Formula	Method	Remark	Result
tin(100)/KInTe2(100) interface	r²SCAN+rVV10	this method failed a lab check: work of separation	W_sep 0.311 J/m²
Pnma Cr3C2(001) on Fd-3m Si(100)	r²SCAN+rVV10 with HSE06 band edges	this method failed a lab check: a barrier's change between two metals on one substrate	barrier height ΦBn 0.525 eV; barrier height ΦBp 0.591 eV
ruthenium aluminide (110) on top of dimolybdenum carbide (111) (ζ-Fe2N structure)	r²SCAN+rVV10	-	W_sep 3.60 J/m²; min(W_sep, 2γ_metal) 3.60 J/m²; angle of contact 70.5 °; interface spacing 1.66 angstrom
rhodium(110)/magnesium pyrovanadate (001) stack	r²SCAN+rVV10 with HSE06 band edges	this method failed a lab check: a barrier's change between two metals on one substrate	barrier height ΦBn 0.456 eV; barrier height ΦBp 3.77 eV
Fm-3m Au(111) on C2/c Al2Ge2O7(110), fit 4	r²SCAN+rVV10	-	smallest cross-interface atomic separation 2.36 angstrom; dipole-induced potential shift at the interface -1.31 eV
Aem2 Bi2TeO5(100) on P63/mmc MoSe2(0001)	r²SCAN+rVV10	-	W_sep 0.331 J/m²; smallest cross-interface atomic separation 3.28 angstrom; dipole-induced potential shift at the interface -0.0575 eV
strontium oxide (100) on tantalum oxynitride (100)	r²SCAN+rVV10 with HSE06 band edges	-	valence band discontinuity ΔEv (positive if higher in SrO) 1.42 eV; conduction band discontinuity ΔEc (positive if higher in SrO) 3.11 eV
t-HfO2(100) on tin monoxide (001)	r²SCAN+rVV10 with HSE06 band edges	-	valence band discontinuity ΔEv (positive if higher in HfO2) -2.97 eV; conduction band discontinuity ΔEc (positive if higher in HfO2) 3.09 eV
lanthanum oxyorthosilicate (010) on calcium telluride (100)	r²SCAN+rVV10 with HSE06 band edges	-	valence band discontinuity ΔEv (positive if higher in La2SiO5) -2.72 eV; conduction band discontinuity ΔEc (positive if higher in La2SiO5) 1.50 eV
Gd2BiO2(101)/rhombohedral gallium oxide (01-12) interface	r²SCAN+rVV10	this method failed a lab check: work of separation	W_sep 1.80 J/m²
aluminum(111)/sodium sulfide (111) stack	r²SCAN+rVV10 with HSE06 band edges	this method failed a lab check: a barrier's change between two metals on one substrate	barrier height ΦBn 0.761 eV; barrier height ΦBp 2.83 eV
In0.75Ga0.25As/In0.75Al0.25As on In0.75Al0.25As(001)	HSE06 + spin-orbit coupling	-	conduction band discontinuity ΔEc (positive if higher in In0.75Al0.25As) 0.312 eV; valence band discontinuity ΔEv (positive if higher in In0.75Ga0.25As) 0.123 eV; calculated band gap of In0.75Ga0.25As 0.415 eV; calculated band gap of In0.75Al0.25As 0.851 eV